crystal  symmetry  system  method  remark  result  experiment
K2P4S11  P1  -  r2SCAN+rVV10  -  E_f -0.54 eV per atom  -
AgLaOS  P4/nmm  -  GGA-PBE  -  net magnetic moment μ 0.00 μB/atom  -
SrCo2OsO6  P-31c  -  r2SCAN+U  the magnetic order is undecided  largest atomic magnetic moment 2.56 μ_B; magnetisation μ0M 0.34 T; spin polarization ratio at the Fermi energy (absolute value) 100 %; FM stabilisation energy against the most favourable competing order -37 meV per magnetic atom  -
2H-cuprous aluminate  P63/mmc  -  GGA-PBE  -  ρ 4.96 g cm⁻³; E_compound − E_competing phases -34 meV/atom; crystal binding energy relative to isolated atoms 5.34 eV per atom  CuAlO2 (rhombohedral, R-3m): density = 5.104 g/cm³ (X-ray)
CsSmMnSe3  Cmcm  -  GGA-PBE  -  ρ 4.91 g cm⁻³; E_compound − E_competing phases -8 meV/atom  -
Cr2SeS2  P-1  -  r²SCAN  -  calculated min. direct gap 0.54 eV  -
UZr2O6  Pmmn  -  r2SCAN+rVV10  -  largest atomic magnetic moment 1.60 μ_B; magnetisation μ0M 0.00 T; FM stabilisation energy against the most favourable competing order -21 meV per magnetic atom  -
Fe3NiBeSi3  R3  nonmagnetic calculation  r²SCAN  -  shear modulus 140 GPa; modulus of elasticity 348 GPa  -